| Compound | System | Functional | Result |
|---|---|---|---|
| atomic Si adlayer on Mo(321) | 1.11 nm² cell | rev-vdW-DF2 | work function at a coverage of 0.9 per nm² 4.55 eV; average Bader charge per adsorbate at a coverage of 0.9 nm⁻² -0.41 e; work function at a coverage of 2.7 per nm² 4.76 eV; average Bader charge per adsorbate at a coverage of 2.7 nm⁻² -0.41 e; work function at a coverage of 5.4 per nm² 4.76 eV; average Bader charge per adsorbate at a coverage of 5.4 nm⁻² -0.33 e |
| adlayer of tmm on Ru(0001) | 1.02 nm² cell, tmm: trimethylenemethane | rev-vdW-DF2 | work function at a coverage of 1.0 per nm² 4.72 eV; average Bader charge per adsorbate at a coverage of 1.0 nm⁻² -0.40 e; work function at a coverage of 2.0 per nm² 4.29 eV; average Bader charge per adsorbate at a coverage of 2.0 nm⁻² -0.46 e; work function at a coverage of 2.9 per nm² 4.04 eV; average Bader charge per adsorbate at a coverage of 2.9 nm⁻² -0.52 e |
| bare TiN(100) following chlorine adsorption, 2.8 × 10¹⁴ cm⁻² Cl added | 0.71 nm² cell | rev-vdW-DF2//r2SCAN+rVV10 | Φ 5.38 eV; Φ(modified) − Φ(unmodified) 2.19 eV |
| bare copper (111) facet | 0.66 nm² cell | r2SCAN+rVV10 | Φ 4.95 eV |